Calculated properties

1. MoW$_{2}$TaSi$_{8}$ (Cmmm, orthorhombic): hybrid DFT (HSE06) theoretical energy gap 0.0 eV
2. Ba4As9P3 (P1): DFT (PBEsol) (remark: doubtful) total (electronic + ionic) dielectric constant 21
3. Pd$_{2}$ZrSr (P4/mmm, tetragonal), -0.5% biaxial strain in the (001) plane: DFT (PBEsol) (remark: doubtful: the k-mesh, or the interpolation on it, may be too coarse) V/N 21 Å³ per atom
4. GaAlZn$_{2}$Ag$_{2}$S$_{6}$ (P1, triclinic): DFT (PBEsol) (remark: doubtful) total (electronic + ionic) dielectric constant 9
5. AgBa$_{2}$SbO$_{6}$ (I4/m, tetragonal): N12 (remark: doubtful) hole eff. mass (directional harmonic avg.) 3.661 m₀
6. AlCuIr$_{2}$ (Fm-3m, cubic): DFT (PBEsol) isotropic aggregate V$_{S}$ 2.692 km/s, θ$_{D}$^el 380.8 K
7. Al$_{5}$In$_{2}$Sb$_{4}$As$_{3}$ (R3m, rhombohedral), at 2 GPa: hybrid DFT (HSE06) unit cell dimension a 4.256 angstrom, lattice parameter c 72.86 angstrom, crystallographic density D$_{x}$ 4.690 g/cm³, average nearest-neighbor distance 2.541 angstrom, smallest first-neighbour distance of antimony 2.620 angstrom, maximum first-shell bond length around antimony 2.793 angstrom
8. AlRh$_{3}$ (I4/mmm, tetragonal): MS-PBEl V/N 14 Å³ per atom